With r2SCAN+rVV10, we obtain for lutetium oxybromide (P4/nmm) a calculated least direct gap of 4.72 eV.